| Crystal | Symmetry | Theory | Result |
|---|---|---|---|
| Al1 In1 O6 Zn3 | R3m, #160 | r²SCAN+D3(BJ) | E_form -2.07 eV per atom |
| N8 Nb1 Ti7 | C2/m, #12 | SevenNet-l3i5 (machine-learned potential) | wavenumber of the lowest-lying optical phonon at the Brillouin zone centre (negative if imaginary) 132.5 cm⁻¹ |